{"formula": "Br3Cl5Mo2O2", "sg": "No. 1", "xc": "M06-HF", "calculated bandgap energy [eV]": 7.18}
{"formula": "CuF6Pt", "sg": "No. 2", "case": "Cr incorporated on the Pt sublattice, 1 in 6", "xc": "SOGGA11-X", "remark": "doubtful", "calculated width of the largest electronic gap close to EF [eV]": 4.957}
{"formula": "Al3GaInSb5", "sg": "No. 44", "xc": "PBEsol+D3(BJ)", "hole effective mass (harmonic mean over directions) [m0]": 0.103}
{"formula": "ZnO2 (zinc peroxide)", "sg": "No. 205", "case": "(110)-oriented surface, 8.6 Å film", "xc": "LAK", "calculated minimum direct band gap [eV]": 1.967}
{"formula": "CoSiSr(100) surface", "sg": "No. 129", "case": "7.7 Å film", "xc": "mBEEF", "remark": "doubtful: it includes the strain energy of another functional's geometry", "surface formation energy [J m-2]": 1.14}
{"formula": "Hf2NTi(010) surface", "sg": "No. 71", "case": "10.2 Å film", "xc": "hybrid DFT (HSE06)", "remark": "doubtful: it includes the strain energy of another functional's geometry", "surface formation energy [J m-2]": 2.02}
{"formula": "As2BaNbNi", "sg": "No. 119", "case": "neutral vacant As site, 25-atom cell", "xc": "hybrid DFT (HSE06)", "density of states within about 0.4 eV of the Fermi energy [states/eV per atom]": 0.458}
{"formula": "MoNb2Ni", "sg": "No. 123", "xc": "hybrid DFT (HSE06)", "density of states within about 0.4 eV of the Fermi energy [states/eV per atom]": 0.675}
{"formula": "1T-NbS2", "sg": "P-3m1", "case": "Zn substituting for Nb, 11.1% Zn", "xc": "HSE06+D3(BJ)", "density of states within about 0.4 eV of the Fermi energy [states/eV per atom]": 0.328}
{"formula": "GaPt2Zr2(010) surface", "sg": "No. 15", "case": "5.6 Å film", "xc": "DFT (r2SCAN)", "calculated bandgap energy [eV]": 0.00}
{"formula": "Au3Zr(100) surface", "sg": "No. 59", "case": "7.2 Å film", "xc": "DFT (r2SCAN)", "density of states within about 0.2 eV of the Fermi energy [states/eV per atom]": 0.824}
{"formula": "K4PdP2S8", "sg": "P-1", "case": "Te substituting for S (site 4 of 4), 1 in 16", "xc": "DFT (r2SCAN)", "cell parameter a [Å]": 6.485, "length of lattice vector b [Å]": 7.008, "lattice parameter c [Å]": 9.052, "⟨d⟩ from the doped site to its 2 NNs [Å]": 2.531, "relative change in mean atomic volume [%]": 3.155}
{"formula": "CaBi2O4", "sg": "C2/m", "case": "(001) surface, 12.2 Å film", "xc": "DFT-LDA", "ionization energy [eV]": 5.85}
{"formula": "BeCuGaS4Zn", "sg": "No. 82", "xc": "hybrid DFT (HSE06)", "hole effective mass (harmonic mean over directions) [m0]": 0.549, "maximum zone-centre phonon frequency ω_max of the modelled cell [cm-1]": 524.5, "mixing enthalpy with respect to I-42m Be2CuGaS4 and I-42m Zn2CuGaS4 [meV per atom]": -3.626}
{"formula": "FeHf4P", "sg": "No. 124", "case": "Cl incorporated on the P sublattice, 1 in 4", "xc": "DFT (PBEsol)", "density of states within about 0.4 eV of the Fermi energy [states/eV per atom]": 0.939}
{"formula": "Cl2I4Rb2Zr", "sg": "No. 12", "xc": "DFT (PBEsol)", "remark": "doubtful", "me* [m0]": 1.30}